Calculated properties

Task: estimate the r2SCAN+rVV10 result for C<sub>7</sub>H<sub>7</sub>BBr<sub>2</sub>O<sub>4</sub> (No. 2).
Answer: conduction-band density-of-states effective mass 6.2 mₑ, effective conduction band density of states (300 K) 3.9e+20 per cm³, energy difference between the first and second conduction bands 0.25 eV, hole mass 3.3 mₑ, hole DOS effective mass 3.7 mₑ and hole effective density of states (Nv) at 300 K 1.8e+20 per cm³

Task: estimate the r²SCAN result for cubic Rb2AgGaF6 (Fm-3m).
Answer: conduction-band density-of-states effective mass 0.48 mₑ, effective conduction band density of states (300 K) 8.3e+18 per cm³, energy difference between the first and second conduction bands 4.26 eV, hole mass 2.9 mₑ, hole DOS effective mass 13 mₑ and hole effective density of states (Nv) at 300 K 1.2e+21 per cm³

Q: What does r²SCAN give for CaCuF<sub>5</sub> (No. 15)?
A: The conduction-band density-of-states effective mass is 12 mₑ, the effective conduction band density of states (300 K) is 1e+21 per cm³, the E(next same-spin CB) − E(lowest CB) is 0.00 eV, the hole mass is 3.4 mₑ, the hole DOS effective mass is 9.7 mₑ and the hole effective density of states (Nv) at 300 K is 7.6e+20 per cm³.

Q: What does r2SCAN+U give for Ba<sub>3</sub>CoMn<sub>2</sub>O<sub>9</sub> (No. 12)?
A: The conduction-band density-of-states effective mass is 7.6 mₑ, the effective conduction band density of states (300 K) is 5.3e+20 per cm³, the E(next same-spin CB) − E(lowest CB) is 0.60 eV, the hole mass is 3.0 mₑ, the hole DOS effective mass is 4.2 mₑ and the hole effective density of states (Nv) at 300 K is 2.2e+20 per cm³.

Task: estimate the r2SCAN+rVV10 result for Cs2CdTe2 (Ibam).
Answer: conduction-band density-of-states effective mass 0.27 mₑ, effective conduction band density of states (300 K) 3.5e+18 per cm³, energy difference between the first and second conduction bands 0.46 eV, hole mass 2.0 mₑ, hole DOS effective mass 5.3 mₑ and hole effective density of states (Nv) at 300 K 3e+20 per cm³

Q: What does r2SCAN+rVV10 give for Cs<sub>2</sub>(SH)I (No. 11)?
A: The conduction-band density-of-states effective mass is 0.59 mₑ, the effective conduction band density of states (300 K) is 1.1e+19 per cm³, the energy difference between the first and second conduction bands is 0.24 eV, the hole mass is 4.0 mₑ, the hole DOS effective mass is 6.5 mₑ and the hole effective density of states (Nv) at 300 K is 4.2e+20 per cm³.

Task: estimate the r²SCAN result for Cu<sub>2</sub>MgS<sub>2</sub> (No. 164).
Answer: conduction-band density-of-states effective mass 0.20 mₑ, effective conduction band density of states (300 K) 2.2e+18 per cm³, energy difference between the first and second conduction bands 1.57 eV, hole mass 0.92 mₑ, hole DOS effective mass 3.0 mₑ and hole effective density of states (Nv) at 300 K 1.3e+20 per cm³

Task: estimate the r²SCAN result for Na<sub>3</sub>Mg<sub>2</sub>SbS<sub>6</sub> (No. 12).
Answer: conduction-band density-of-states effective mass 1.8 mₑ, effective conduction band density of states (300 K) 5.9e+19 per cm³, energy difference between the first and second conduction bands 2.83 eV, hole mass 1.3 mₑ, hole DOS effective mass 5.9 mₑ and hole effective density of states (Nv) at 300 K 3.6e+20 per cm³

Task: estimate the r²SCAN result for Rb<sub>6</sub>NpO<sub>6</sub> (No. 148).
Answer: conduction-band density-of-states effective mass 1.3 mₑ, effective conduction band density of states (300 K) 3.6e+19 per cm³, E(next same-spin CB) − E(lowest CB) 0.49 eV, E<sub>CBM</sub>(opposite spin) − E<sub>CBM</sub> 0.00 eV, hole DOS effective mass 25 mₑ and hole effective density of states (Nv) at 300 K 3.1e+21 per cm³

Q: What does r2SCAN+rVV10 give for ErOBr (No. 129)?
A: The conduction-band density-of-states effective mass is 0.61 mₑ, the effective conduction band density of states (300 K) is 1.2e+19 per cm³, the energy difference between the first and second conduction bands is 0.34 eV, the hole mass is 1.6 mₑ, the hole DOS effective mass is 1.7 mₑ and the hole effective density of states (Nv) at 300 K is 5.7e+19 per cm³.

Task: estimate the r2SCAN+rVV10 result for C<sub>12</sub>H<sub>13</sub>CdCl<sub>2</sub>N<sub>5</sub> (No. 2).
Answer: conduction-band density-of-states effective mass 6.7 mₑ, effective conduction band density of states (300 K) 4.3e+20 per cm³, energy difference between the first and second conduction bands 0.11 eV, hole mass 15 mₑ, hole DOS effective mass 7.7 mₑ and hole effective density of states (Nv) at 300 K 5.4e+20 per cm³

Task: estimate the r2SCAN+rVV10 result for KCaGeCl<sub>5</sub> (No. 15).
Answer: conduction-band density-of-states effective mass 3.3 mₑ, effective conduction band density of states (300 K) 1.5e+20 per cm³, energy difference between the first and second conduction bands 0.05 eV, hole mass 1.8 mₑ, hole DOS effective mass 5.7 mₑ and hole effective density of states (Nv) at 300 K 3.4e+20 per cm³

Q: What does r²SCAN give for AgCrTiS<sub>4</sub> (No. 8)?
A: The conduction-band density-of-states effective mass is 1.4 mₑ, the effective conduction band density of states (300 K) is 4.3e+19 per cm³, the E(next same-spin CB) − E(lowest CB) is 0.07 eV, the hole mass is 0.76 mₑ, the hole DOS effective mass is 2.0 mₑ and the hole effective density of states (Nv) at 300 K is 6.9e+19 per cm³.

Q: What does r2SCAN+rVV10 give for CaTmAgTe<sub>3</sub> (No. 11)?
A: The conduction-band density-of-states effective mass is 0.46 mₑ, the effective conduction band density of states (300 K) is 7.8e+18 per cm³, the energy difference between the first and second conduction bands is 0.28 eV, the hole mass is 0.42 mₑ, the hole DOS effective mass is 0.69 mₑ and the hole effective density of states (Nv) at 300 K is 1.4e+19 per cm³.

Q: What does r²SCAN give for KZnPd<sub>2</sub>F<sub>8</sub> (No. 2)?
A: The conduction-band density-of-states effective mass is 3.4 mₑ, the effective conduction band density of states (300 K) is 1.5e+20 per cm³, the E(next same-spin CB) − E(lowest CB) is 1.54 eV, the E<sub>CBM</sub>(opposite spin) − E<sub>CBM</sub> is 1.35 eV, the hole mass is 4.5 mₑ and the hole DOS effective mass is 5.5 mₑ.

Q: What does r²SCAN give for RaCu<sub>2</sub>S<sub>2</sub> (No. 139)?
A: The conduction-band density-of-states effective mass is 0.60 mₑ, the effective conduction band density of states (300 K) is 1.2e+19 per cm³, the energy difference between the first and second conduction bands is 0.57 eV, the hole mass is 1.3 mₑ, the hole DOS effective mass is 3.1 mₑ and the hole effective density of states (Nv) at 300 K is 1.4e+20 per cm³.

Task: estimate the r2SCAN+rVV10 result for CsNBr (No. 164).
Answer: conduction-band density-of-states effective mass 16 mₑ, effective conduction band density of states (300 K) 1.6e+21 per cm³, energy difference between the first and second conduction bands 0.01 eV, hole mass 3.1 mₑ, hole DOS effective mass 8.6 mₑ and hole effective density of states (Nv) at 300 K 6.4e+20 per cm³

Q: What does r²SCAN give for BaP<sub>4</sub>O<sub>11</sub> (No. 14)?
A: The conduction-band density-of-states effective mass is 0.60 mₑ, the effective conduction band density of states (300 K) is 1.2e+19 per cm³, the energy difference between the first and second conduction bands is 0.10 eV, the hole DOS effective mass is 21 mₑ, the hole effective density of states (Nv) at 300 K is 2.5e+21 per cm³ and the splitting of the top two valence bands is 0.00 eV.

Task: estimate the r2SCAN+U result for NaTl<sub>2</sub>Cr<sub>3</sub>F<sub>12</sub> (No. 12).
Answer: conduction-band density-of-states effective mass 8.5 mₑ, effective conduction band density of states (300 K) 6.3e+20 per cm³, E(next same-spin CB) − E(lowest CB) 0.16 eV, hole mass 22 mₑ, hole DOS effective mass 13 mₑ and hole effective density of states (Nv) at 300 K 1.1e+21 per cm³

Q: What does r²SCAN give for Cs<sub>2</sub>GdYO<sub>4</sub> (No. 164)?
A: The conduction-band density-of-states effective mass is 1.2 mₑ, the effective conduction band density of states (300 K) is 3.4e+19 per cm³, the E(next same-spin CB) − E(lowest CB) is 0.03 eV, the hole mass is 7.3 mₑ, the hole DOS effective mass is 5.6 mₑ and the hole effective density of states (Nv) at 300 K is 3.4e+20 per cm³.

Q: What does r²SCAN give for NaHF<sub>2</sub> (No. 166)?
A: The conduction-band density-of-states effective mass is 0.63 mₑ, the effective conduction band density of states (300 K) is 1.2e+19 per cm³, the hole mass is 5.8 mₑ, the hole DOS effective mass is 13 mₑ, the hole effective density of states (Nv) at 300 K is 1.1e+21 per cm³ and the splitting of the top two valence bands is 0.00 eV.

Q: What does r2SCAN+rVV10 give for Cs<sub>2</sub>HgGeCl<sub>6</sub> (No. 225)?
A: The conduction-band density-of-states effective mass is 0.63 mₑ, the effective conduction band density of states (300 K) is 1.3e+19 per cm³, the energy difference between the first and second conduction bands is 3.82 eV, the hole mass is 0.49 mₑ, the hole DOS effective mass is 2.4 mₑ and the hole effective density of states (Nv) at 300 K is 9.4e+19 per cm³.

Q: What does r2SCAN+rVV10 give for Eu8(CN)(CN2)3I9 (P3m1)?
A: The conduction-band density-of-states effective mass is 2.0 mₑ, the effective conduction band density of states (300 K) is 6.9e+19 per cm³, the E(next same-spin CB) − E(lowest CB) is 0.00 eV, the E<sub>CBM</sub>(opposite spin) − E<sub>CBM</sub> is 0.32 eV, the hole DOS effective mass is 31 mₑ and the hole effective density of states (Nv) at 300 K is 4.2e+21 per cm³.

Q: What does r2SCAN+rVV10 give for BaCaCdBi<sub>2</sub> (No. 36)?
A: The conduction-band density-of-states effective mass is 0.29 mₑ, the effective conduction band density of states (300 K) is 3.9e+18 per cm³, the energy difference between the first and second conduction bands is 0.32 eV, the hole mass is 0.23 mₑ, the hole DOS effective mass is 0.31 mₑ and the hole effective density of states (Nv) at 300 K is 4.3e+18 per cm³.